Computed values

rhombohedral NiNb in R3̄m, #166, (101̄4) surface plane by r²SCAN -> γ_surf 2.6 J m-2